Computed values

compound  symmetry  case  functional  result
SnHfSi2O8  Cm  -  mBJ  me* 0.51 m_0
WSiC2  P3m1  -3% biaxial strain in the (0001) plane, other dimensions held  PBE  electronic density of states near the Fermi level (within about 0.2 eV) 0.404 states/eV per atom; total energy per atom referenced to zero strain 37.30 meV atom⁻¹; mean in-plane stress (negative in compression) -18.16 GPa